DFT results

With r2SCAN+rVV10, we obtain for a freestanding HfO₂ membrane with (010) faces and 6 cation layers, derived from the antipolar orthorhombic Pbca polymorph (indexed on a 10.0 × 5.2 × 5.0 Å cell, with 2 × (O replaced by 2 F) on each face per 50 Å² cell) (remark: not checked against measurements) a surface stress along the cell's 5.04 Å edge (positive if tensile) of -0.24 N/m, a surface stress perpendicular to the cell's 5.04 Å edge (positive if tensile) of -0.16 N/m and a magnitude of the shear surface stress along the cell's 5.04 Å edge of 0.00 N/m.